Calculated properties

Formula; Symmetry; Functional; Result; expt.
orthorhombic ZnCrMoO4; Imma; r²SCAN+U; "density 5.90 g/cm³; energy above competing phases 15 meV/atom"; -
NaCl-type stannous selenide; -; vdW-DF-cx; formation energy -0.45 eV/atom; SnSe (Pnma): formation enthalpy -21.5 kcal/mol, or -0.466 eV/atom (298 K)
RbLiCu2Cl4; I222; r²SCAN+rVV10; net magnetic moment 0.00 μB/atom; -
monoclinic MgZnSiP3; Cc; r2SCAN; formation energy -0.31 eV/atom; -
tetragonal Na4OI2; I4/mmm; r²SCAN+rVV10; formation energy -1.46 eV/atom; -
TlGaSn2Se6; P1; r²SCAN+rVV10; volume 29.2 Å³/atom; -
orthorhombic Pb2OF2; Ibam; r²SCAN+rVV10; highest vibration at Γ, without the longitudinal shift 506 cm⁻¹; -
rhombohedral TlSnTe2; R-3m; r²SCAN+rVV10; "density 7.46 g/cm³; cohesive energy 2.99 eV/atom; states at Fermi level 0.562 per eV per atom"; -